Computed values

ScMgNi₂ (P4/mmm) by DFT-r2SCAN => free-carrier plasma frequency 5.76 eV, rms Fermi velocity ⟨v_F²⟩^(1/2) 5.79 ×10⁵ m/s, ρ·λ 8.94 ×10⁻¹⁶ Ω m², smallest intraband plasma frequency 5.58 eV, largest principal value of ω_p 6.09 eV, product of resistivity and electron mean free path along the most favourable axis 7.47 ×10⁻¹⁶ Ω m²
RhPd2PtSn2 (Pmc21) by DFT-r2SCAN => d_NN(Pt–Sn) 2.65 angstrom, d_NN(Rh–Sn) 2.67 angstrom, d_NN(Pd–Sn) 2.70 angstrom
CuGeO₃ (P2₁/c) by DFT-r2SCAN => average Bader volume of Cu 9.9 Å³, average Bader volume of Ge 6.9 Å³, average Bader volume of O 11.4 Å³
Sc4ON (Imma) by DFT-r2SCAN => d_NN(Sc–N) 2.21 angstrom, d_NN(Sc–O) 2.24 angstrom
La6IrPd5 (Immm) by DFT-r2SCAN => free-carrier plasma frequency 4.37 eV, rms Fermi velocity ⟨v_F²⟩^(1/2) 5.03 ×10⁵ m/s, ρ·λ 13.8 ×10⁻¹⁶ Ω m², smallest intraband plasma frequency 4.04 eV, largest principal value of ω_p 4.61 eV, product of resistivity and electron mean free path along the most favourable axis 12.5 ×10⁻¹⁶ Ω m²
KRu₂(P₂O₇)₂ (P1̄) by DFT-r2SCAN => computed band gap E_g of the nonmetallic spin channel 2.27 eV
MnIrGe (P6̄2m) by DFT-r2SCAN => Mn 3d partial density of states at the Fermi level per eV per Mn atom 0.24, Ir 5d partial density of states at the Fermi level per eV per Ir atom 0.26, Ge 4s partial density of states at the Fermi level per eV per Ge atom 0.020, Ge 4p partial density of states at the Fermi level per eV per Ge atom 0.17
La₂Pd₄Zn₃Al (P4̄m2) by DFT-r2SCAN => V_zz at the La nucleus -1.36 ×10²¹ V/m², (V_xx − V_yy)/V_zz at the La site 0.07, La quadrupolar coupling constant C_Q (absolute value) 6.76 MHz, highest ν_NQR(La) 1.45 MHz, V_zz at the Al nucleus -0.90 ×10²¹ V/m², (V_xx − V_yy)/V_zz at the Al site 0.00
HfZn₃ (R3̄m) by DFT-r2SCAN => interband imaginary permittivity ε″ at 0.5 eV 62, interband imaginary permittivity ε″ at 0.75 eV 51, interband imaginary permittivity ε″ at 1 eV 43, interband imaginary permittivity ε″ at 1.25 eV 31, interband imaginary permittivity ε″ at 1.5 eV 26, interband imaginary permittivity ε″ at 2 eV 18
Ca₂In₃Sn₃ (Pmmm) by DFT-r2SCAN => CIELAB lightness 91, a* value 1, CIELAB b* 1, C* value in CIELAB color space 1
Ag₂ScAlTe₄ (I4̄) by r²SCAN+rVV10 => electron DOS effective mass 0.84 mₑ, N_C (300 K) 1.9e+19 cm^-3, energy difference between the first and second conduction bands 0.38 eV, hole effective mass 3.1 mₑ, density of states effective mass of holes 6.7 mₑ, effective DOS N_v (T = 300 K) 4.3e+20 cm^-3
MgCoCl₄·8H₂O (P1̄) by r²SCAN+U+rVV10 => Co quadrupolar coupling constant C_Q (absolute value) 88.8 MHz, highest ν_NQR(Co) 17.6 MHz
GaSn₄Te₅ (Immm) by r²SCAN+rVV10 => average Bader volume of Ga 20.5 Å³, average Bader volume of Sn 25.1 Å³, average Bader volume of Te 36.4 Å³
Pt₄Zn (I4/m) by DFT-r2SCAN => D(E_F) with spin-orbit interaction 0.91 per eV per atom, atomisation energy per atom including spin-orbit effects 4.66 eV atom⁻¹
La₂Ni₃Ga₆ (P6̄2m) by DFT-r2SCAN => d_NN(Ni–Ga) 2.40 angstrom, d_NN(La–Ga) 3.15 angstrom
Ba₂CaFeV₂F₁₄ (C2/c) by DFT-HSE06 => computed direct band gap 2.47 eV